Relaxed structures from a DFT study of the Ga vacancy at the perfect basal screw dislocation in GaN (P63mc)

They can include metastable forms and reference structures, such as a clean host or a free molecule. Learned potentials proposed many of the starting structures, and made any amorphous part.

The defect in the dipole's cell (Ga287N288, charge -3), relaxed in r2SCAN:
575
Lattice="16.6421 -15.5336 1.5917 16.5744 15.5336 -1.592 0 0 12.7345" pbc="T T T"
N 23.263 7.463 -0.725
Ga 10.371 8.062 -0.605
Ga 21.428 8.104 -0.555
N 21.406 4.92 -0.479
N 12.213 7.433 -0.463
N 21.435 10.056 -0.509
Ga 12.215 5.485 -0.422
Ga 17.729 5.518 -0.372
N 17.737 7.467 -0.431
Ga 15.897 8.092 -0.404
N 15.907 10.04 -0.382
Ga 12.228 10.65 -0.448
Ga 17.742 10.688 -0.394
N 15.896 4.866 -0.341
N 17.744 12.637 -0.304
Ga 15.907 13.27 -0.255
N 12.199 2.255 -0.207
N 17.712 2.286 -0.218
Ga 15.88 2.917 -0.195
Ga 17.729 0.338 0.03
N 15.911 -0.319 0.091
Ga 26.065 0.264 0.083
Ga 12.235 0.31 0.151
N 3.853 2.284 0.221
Ga 15.938 -2.269 0.263
Ga 29.741 2.916 0.257
N 12.249 -2.923 0.367
Ga 21.501 -2.251 0.363
N 10.428 -0.328 0.357
Ga 10.415 -2.27 0.515
N 25.996 2.227 0.462
N 10.406 -5.501 0.639
Ga 7.601 2.902 0.566
N 7.604 4.854 0.621
Ga 26.034 5.49 0.63
Ga 23.327 -4.827 0.681
N 23.33 -2.864 0.686
Ga 24.199 8.096 0.846
Ga 6.702 -4.843 0.916
Ga 24.186 2.884 0.859
N 24.197 4.845 0.886
N 27.036 -5.528 0.987
N 6.689 -2.889 0.953
Ga 9.436 5.479 0.97
N 9.429 7.429 0.968
Ga 20.484 5.541 1.118
N 20.494 7.484 1.054
Ga 13.137 8.073 1.136
N 13.152 10.018 1.147
Ga 20.506 10.69 1.102
Ga 4.855 -2.263 1.175
Ga 27.071 -2.296 1.176
N 9.387 2.243 1.234
N 13.143 4.85 1.189
N 18.65 4.888 1.224
Ga 14.974 5.499 1.241
N 14.979 7.448 1.187
Ga 18.656 8.108 1.155
N 18.665 10.056 1.188
Ga 14.982 10.674 1.213
N 28.899 -2.942 1.273
Ga 6.638 0.357 1.319
N 20.455 2.307 1.25
Ga 18.624 2.938 1.348
N 14.991 12.621 1.32
Ga 18.66 13.277 1.298
N 4.83 -0.313 1.404
N 14.961 2.267 1.415
Ga 13.127 2.903 1.373
N 27.152 -0.373 1.504
N 32.555 -0.315 1.526
Ga 1.158 0.338 1.518
Ga 28.912 0.316 1.546
N 18.677 -0.305 1.634
Ga 20.48 0.372 1.552
Ga 14.989 0.319 1.665
N 15.006 -13.255 1.769
Ga 18.673 -12.603 1.773
N 13.17 -0.329 1.758
N 28.815 2.268 1.843
N 18.691 -10.651 1.925
Ga 15.008 -10.028 1.94
N 15.015 -2.911 1.875
Ga 13.174 -2.277 1.931
Ga 18.708 -2.258 1.859
Ga 9.44 0.315 1.941
Ga 4.787 2.934 1.854
N 13.174 -10.669 2.012
Ga 20.531 -10.01 2.008
N 15.009 -8.077 1.995
Ga 18.698 -7.428 2.007
N 18.708 -5.477 1.982
Ga 15.014 -4.86 1.977
N 20.551 -2.878 1.967
N 6.581 2.247 2.034
Ga 26.967 2.888 2.028
N 20.536 -8.061 2.097
Ga 13.165 -7.452 2.062
N 13.176 -5.502 2.063
Ga 20.551 -4.836 2.056
N 9.465 -2.906 2.149
N 9.459 -8.088 2.229
Ga 9.474 -4.855 2.243
N 24.546 -0.396 2.174
N 26.979 4.845 2.187
Ga 6.658 5.492 2.204
Ga 24.236 -7.447 2.318
N 24.252 -5.493 2.297
Ga 24.316 -2.273 2.333
N 7.635 -5.484 2.486
Ga 7.641 -2.252 2.532
N 23.181 2.321 2.532
Ga 23.267 5.499 2.492
N 23.266 7.455 2.453
Ga 26.103 -4.893 2.567
N 10.382 4.842 2.6
Ga 10.371 8.051 2.576
Ga 21.431 8.106 2.631
N 26.12 -2.967 2.706
N 7.687 -0.312 2.749
N 21.412 4.911 2.704
N 12.214 7.428 2.719
N 21.437 10.056 2.674
Ga 12.219 10.647 2.734
N 3.921 -2.893 2.769
Ga 10.368 2.897 2.824
Ga 21.368 2.975 2.805
N 15.896 4.864 2.842
Ga 12.215 5.482 2.761
Ga 17.728 5.518 2.814
N 17.735 7.467 2.752
Ga 15.895 8.092 2.779
N 15.905 10.041 2.801
Ga 17.739 10.69 2.79
Ga 29.796 -2.278 2.896
Ga 23.122 0.445 2.888
N 17.735 12.639 2.881
Ga 15.896 13.272 2.93
N 12.2 2.256 2.976
N 17.713 2.281 2.965
Ga 15.88 2.915 2.99
N 2.071 -0.308 3.089
N 29.822 -0.332 3.125
Ga 3.896 0.348 3.051
Ga 26.091 0.266 3.096
Ga 31.626 0.327 3.141
N 21.417 -0.294 3.215
Ga 17.745 0.334 3.208
N 17.758 -13.249 3.348
N 15.924 -0.319 3.267
Ga 12.236 0.311 3.337
Ga 15.925 -12.611 3.372
Ga 15.938 -2.269 3.449
N 3.852 2.284 3.409
Ga 29.739 2.91 3.44
N 15.934 -10.661 3.521
Ga 17.771 -10.016 3.525
N 17.782 -2.896 3.465
N 10.429 -0.328 3.541
N 21.454 -10.648 3.604
Ga 12.239 -10.041 3.623
N 17.775 -8.066 3.595
Ga 15.933 -7.44 3.586
N 15.942 -5.489 3.573
Ga 17.783 -4.846 3.564
N 12.25 -2.922 3.551
Ga 21.495 -2.258 3.563
N 26.004 2.232 3.61
N 12.237 -8.088 3.662
Ga 21.466 -7.43 3.706
N 21.476 -5.477 3.672
Ga 12.247 -4.869 3.66
Ga 10.415 -2.269 3.699
Ga 10.396 -7.45 3.804
N 10.407 -5.498 3.822
Ga 7.601 2.901 3.75
N 7.603 4.852 3.806
Ga 26.044 5.492 3.808
N 23.3 -8.087 3.887
Ga 23.319 -4.843 3.871
N 23.312 -2.892 3.883
Ga 24.201 8.096 4.027
Ga 6.702 -4.838 4.101
N 6.689 -2.886 4.136
Ga 24.207 2.911 4.061
N 24.205 4.862 4.065
N 27.033 -5.544 4.163
Ga 9.435 5.476 4.154
N 9.427 7.427 4.152
N 20.494 7.484 4.234
Ga 27.042 -2.299 4.344
Ga 20.484 5.541 4.303
Ga 13.138 8.067 4.317
Ga 18.655 8.108 4.338
N 13.152 10.012 4.324
Ga 20.505 10.69 4.285
Ga 4.855 -2.262 4.36
N 9.387 2.243 4.417
N 20.452 2.303 4.437
N 13.144 4.848 4.373
N 18.65 4.886 4.406
Ga 14.976 5.497 4.425
N 14.98 7.446 4.37
N 18.663 10.056 4.37
Ga 14.978 10.674 4.395
N 28.877 -2.943 4.454
Ga 6.64 0.357 4.503
Ga 18.624 2.936 4.536
N 14.976 12.625 4.502
Ga 18.659 13.276 4.479
N 27.081 -0.367 4.611
N 4.833 -0.313 4.589
N 14.964 2.266 4.598
Ga 13.129 2.902 4.557
N 32.516 -0.314 4.731
Ga 1.133 0.336 4.712
Ga 28.853 0.307 4.722
N 18.666 -0.31 4.818
Ga 15.001 0.318 4.848
Ga 20.462 0.368 4.773
N 13.177 -0.327 4.941
N 15.004 -13.257 4.951
Ga 18.672 -12.604 4.964
N 28.805 2.258 5.018
Ga 4.788 2.933 5.039
N 18.69 -10.652 5.114
Ga 15.008 -10.032 5.126
N 15.016 -2.91 5.06
Ga 13.176 -2.276 5.115
Ga 18.708 -2.26 5.051
Ga 9.44 0.315 5.125
N 13.173 -10.674 5.194
Ga 20.53 -10.01 5.196
N 15.009 -8.08 5.179
Ga 13.166 -7.454 5.247
Ga 18.698 -7.427 5.195
N 13.177 -5.503 5.247
N 18.709 -5.476 5.17
Ga 15.015 -4.86 5.163
Ga 20.554 -4.834 5.248
N 20.552 -2.878 5.162
N 6.582 2.246 5.219
Ga 26.965 2.89 5.196
N 20.536 -8.06 5.287
N 9.465 -2.906 5.333
N 9.464 -8.086 5.41
Ga 9.475 -4.855 5.426
N 24.41 -0.377 5.383
N 26.981 4.846 5.364
Ga 6.658 5.49 5.39
Ga 24.231 -7.452 5.507
N 24.239 -5.5 5.49
Ga 24.284 -2.264 5.514
N 23.264 7.468 5.63
N 7.636 -5.484 5.667
Ga 26.089 -4.919 5.737
Ga 7.642 -2.252 5.717
N 23.177 2.359 5.699
Ga 23.268 5.513 5.673
N 10.383 4.842 5.784
Ga 10.372 8.05 5.76
Ga 21.429 8.106 5.815
N 26.088 -2.999 5.857
N 7.688 -0.312 5.934
N 21.41 4.922 5.886
Ga 12.216 5.482 5.945
N 12.216 7.429 5.904
N 17.735 7.465 5.935
N 21.435 10.057 5.857
Ga 12.229 10.624 5.919
N 3.92 -2.893 5.951
Ga 10.369 2.897 6.007
Ga 21.362 2.987 5.997
N 15.897 4.863 6.025
Ga 17.73 5.515 6
Ga 15.896 8.091 5.962
N 15.903 10.041 5.982
Ga 17.738 10.688 5.973
Ga 29.775 -2.284 6.076
N 17.734 12.637 6.062
Ga 15.895 13.267 6.109
Ga 3.896 0.348 6.232
Ga 25.997 0.296 6.184
Ga 23.058 0.515 6.165
N 12.199 2.255 6.158
N 17.716 2.281 6.151
Ga 15.885 2.912 6.175
N 2.071 -0.309 6.267
N 29.698 -0.338 6.348
Ga 31.55 0.315 6.344
N 21.389 -0.295 6.412
Ga 17.762 0.333 6.41
N 17.745 -13.251 6.536
N 15.93 -0.317 6.453
Ga 12.237 0.31 6.518
Ga 15.908 -12.621 6.565
Ga 15.941 -2.266 6.634
N 3.85 2.283 6.591
Ga 29.697 2.878 6.638
N 15.926 -10.669 6.71
Ga 17.764 -10.02 6.711
N 12.25 -2.923 6.734
N 17.78 -2.895 6.653
N 10.429 -0.328 6.723
N 21.455 -10.649 6.789
Ga 12.239 -10.05 6.809
N 12.239 -8.094 6.846
N 17.772 -8.069 6.78
Ga 15.93 -7.443 6.772
N 15.942 -5.492 6.758
Ga 12.247 -4.87 6.843
Ga 17.783 -4.844 6.752
Ga 21.504 -2.244 6.765
N 25.998 2.226 6.764
Ga 21.473 -7.421 6.892
N 21.492 -5.467 6.859
Ga 10.415 -2.27 6.882
Ga 7.603 2.901 6.935
Ga 10.399 -7.452 6.988
N 10.407 -5.499 7.005
N 7.606 4.852 6.991
Ga 26.048 5.488 6.992
N 23.301 -8.091 7.076
Ga 23.335 -4.811 7.072
N 23.344 -2.842 7.109
N 24.216 4.903 7.229
Ga 24.202 8.086 7.212
N 27.034 -5.544 7.347
Ga 6.703 -4.843 7.285
N 6.689 -2.889 7.319
Ga 24.19 2.934 7.256
Ga 9.438 5.478 7.339
N 9.433 7.428 7.341
N 20.494 7.482 7.418
Ga 27.037 -2.441 7.491
Ga 4.856 -2.263 7.542
Ga 20.486 5.534 7.495
Ga 13.138 8.066 7.506
Ga 18.657 8.106 7.521
N 13.152 10.011 7.518
Ga 20.505 10.689 7.469
N 28.89 -2.967 7.635
N 9.388 2.243 7.601
N 20.456 2.288 7.613
N 13.143 4.848 7.556
N 18.65 4.881 7.589
Ga 14.976 5.496 7.608
N 14.98 7.445 7.554
N 18.663 10.055 7.552
Ga 14.981 10.67 7.581
N 26.799 -0.544 7.721
Ga 6.641 0.357 7.686
Ga 13.128 2.901 7.74
Ga 18.644 2.925 7.723
N 14.985 12.619 7.685
Ga 18.66 13.276 7.66
N 4.833 -0.314 7.77
N 14.961 2.266 7.78
N 32.521 -0.319 7.888
Ga 1.133 0.335 7.882
N 18.689 -0.299 8.01
Ga 14.994 0.317 8.027
Ga 28.691 0.264 7.981
Ga 20.56 0.35 8.047
N 14.971 -13.269 8.142
Ga 18.67 -12.604 8.146
N 13.172 -0.328 8.123
N 15.014 -2.913 8.242
Ga 18.721 -2.245 8.233
N 28.742 2.217 8.222
Ga 4.789 2.934 8.22
N 18.692 -10.653 8.296
Ga 14.992 -10.042 8.312
Ga 15.012 -4.861 8.346
N 20.552 -2.889 8.337
Ga 13.175 -2.276 8.298
Ga 9.441 0.314 8.308
N 13.156 -10.699 8.387
Ga 20.531 -10.007 8.379
N 15.003 -8.088 8.363
Ga 13.161 -7.458 8.433
Ga 18.699 -7.428 8.377
N 13.174 -5.507 8.431
N 18.712 -5.48 8.352
Ga 20.556 -4.827 8.43
N 25.366 -0.403 8.406
N 6.582 2.246 8.402
Ga 26.893 2.82 8.408
N 20.539 -8.056 8.469
N 9.465 -2.908 8.516
N 9.471 -8.086 8.593
Ga 9.474 -4.857 8.61
N 26.957 4.805 8.56
Ga 6.66 5.494 8.573
Ga 24.237 -7.449 8.689
N 24.262 -5.5 8.669
Ga 24.446 -2.18 8.691
N 23.239 2.383 8.805
N 23.264 7.459 8.817
N 7.636 -5.489 8.851
Ga 7.642 -2.253 8.9
Ga 23.261 5.49 8.852
Ga 26.116 -4.93 8.954
N 10.383 4.842 8.969
Ga 10.376 8.047 8.955
Ga 21.432 8.102 8.997
N 21.435 10.055 9.041
N 26.176 -3.029 9.101
N 3.921 -2.894 9.133
N 7.688 -0.313 9.116
Ga 21.457 2.916 9.136
N 21.408 4.903 9.069
Ga 12.218 5.48 9.13
N 12.219 7.425 9.09
N 17.736 7.465 9.118
Ga 15.898 8.09 9.147
Ga 12.226 10.646 9.109
Ga 10.369 2.897 9.191
N 15.895 4.864 9.209
Ga 17.729 5.514 9.178
N 15.906 10.039 9.167
Ga 17.741 10.688 9.157
N 17.74 12.637 9.245
Ga 29.786 -2.292 9.262
N 12.2 2.255 9.343
N 17.707 2.279 9.331
Ga 15.902 13.27 9.291
N 2.072 -0.308 9.44
Ga 3.897 0.348 9.411
Ga 15.881 2.914 9.355
N 29.758 -0.344 9.476
Ga 31.581 0.32 9.492
N 15.913 -0.321 9.633
N 21.425 -0.305 9.634
Ga 17.738 0.328 9.568
N 17.741 -13.252 9.715
Ga 15.904 -12.621 9.739
Ga 12.236 0.31 9.701
N 17.78 -2.899 9.83
Ga 15.94 -2.269 9.815
N 3.851 2.283 9.772
Ga 29.702 2.897 9.806
N 15.926 -10.67 9.889
Ga 17.763 -10.02 9.891
N 15.941 -5.494 9.939
Ga 17.782 -4.846 9.929
N 12.249 -2.923 9.918
Ga 21.521 -2.178 9.913
N 10.429 -0.329 9.907
N 21.457 -10.648 9.97
Ga 12.213 -10.062 9.993
N 12.231 -8.102 10.03
N 17.771 -8.07 9.962
Ga 15.929 -7.444 9.952
N 21.501 -5.462 10.038
Ga 12.245 -4.869 10.026
Ga 21.478 -7.417 10.073
Ga 10.414 -2.271 10.066
Ga 25.678 0.356 10.094
N 25.962 2.285 10.075
Ga 7.602 2.901 10.118
Ga 10.395 -7.451 10.173
N 10.406 -5.498 10.19
Ga 23.342 -4.789 10.221
N 23.376 -2.814 10.216
N 7.605 4.852 10.173
Ga 26.033 5.481 10.179
N 23.304 -8.087 10.258
Ga 24.134 2.935 10.343
N 24.195 4.898 10.444
Ga 24.199 8.084 10.393
Ga 6.703 -4.845 10.468
N 6.689 -2.89 10.503
Ga 9.436 5.478 10.524
N 9.428 7.428 10.526
N 27.044 -5.552 10.556
N 20.495 7.48 10.602
Ga 4.856 -2.264 10.725
Ga 27.081 -2.27 10.723
N 13.144 4.848 10.742
Ga 20.488 5.529 10.655
N 14.981 7.447 10.739
Ga 13.14 8.071 10.689
Ga 18.659 8.104 10.704
N 13.157 10.016 10.7
N 18.664 10.054 10.737
Ga 20.506 10.689 10.651
N 28.9 -2.948 10.835
N 9.388 2.243 10.785
N 20.448 2.306 10.788
N 18.647 4.889 10.773
Ga 14.976 5.498 10.792
Ga 14.985 10.673 10.765
Ga 18.662 13.277 10.844
Ga 6.64 0.357 10.868
Ga 13.128 2.902 10.925
Ga 18.63 2.938 10.89
N 15 12.621 10.871
N 4.832 -0.314 10.952
N 14.962 2.266 10.966
N 27.138 -0.36 11.118
N 32.536 -0.314 11.057
Ga 1.146 0.337 11.059
Ga 28.877 0.323 11.123
Ga 20.425 0.351 11.063
N 18.623 -0.312 11.2
Ga 14.993 0.318 11.212
N 14.973 -13.264 11.316
Ga 18.671 -12.603 11.324
N 13.171 -0.328 11.308
N 15.014 -2.912 11.425
Ga 18.718 -2.259 11.408
N 28.8 2.275 11.409
Ga 4.789 2.935 11.402
N 18.692 -10.652 11.476
Ga 14.995 -10.036 11.489
N 15.004 -8.084 11.545
N 18.712 -5.479 11.531
Ga 15.012 -4.861 11.527
N 20.562 -2.888 11.514
Ga 13.174 -2.276 11.481
Ga 9.44 0.315 11.491
N 13.159 -10.685 11.56
Ga 20.531 -10.007 11.559
N 20.538 -8.057 11.647
Ga 13.161 -7.457 11.611
Ga 18.699 -7.428 11.557
N 13.174 -5.506 11.612
Ga 20.558 -4.829 11.604
N 6.582 2.246 11.584
Ga 26.953 2.905 11.609
N 9.464 -2.908 11.7
N 24.578 -0.337 11.665
N 9.465 -8.09 11.777
N 24.258 -5.477 11.842
Ga 9.473 -4.857 11.794
N 26.975 4.855 11.751
Ga 6.66 5.496 11.753
Ga 24.239 -7.436 11.867
Ga 24.332 -2.262 11.867
N 7.635 -5.49 12.036
N 23.166 2.358 12.042
Ga 23.263 5.507 12.046
Ga 26.108 -4.878 12.121
Ga 7.641 -2.253 12.083
Ga 23.002 0.483 12.075
N 10.383 4.842 12.152
N 3.922 -2.893 12.317
N 26.129 -2.946 12.265
N 7.686 -0.313 12.3
Ga 21.348 2.986 12.335
Ga 29.807 -2.273 12.446
Ga 10.368 2.897 12.375
N 2.075 -0.307 12.625
Ga 3.9 0.349 12.595
N 21.424 -0.296 12.743
N 29.84 -0.328 12.669
Ga 31.639 0.329 12.686
N 17.747 -13.25 12.895
Ga 15.912 -12.615 12.915
N 17.78 -2.897 13.014
N 15.928 -10.664 13.067
Ga 17.766 -10.018 13.072
N 17.772 -8.067 13.144
Ga 15.93 -7.441 13.134
N 15.941 -5.491 13.122
Ga 17.782 -4.846 13.111
N 21.457 -10.647 13.152
Ga 12.235 -10.043 13.176
N 12.236 -8.089 13.214
N 21.486 -5.473 13.222
Ga 12.246 -4.87 13.209
Ga 21.471 -7.425 13.255
N 23.303 -8.082 13.436
Ga 10.394 -7.454 13.355
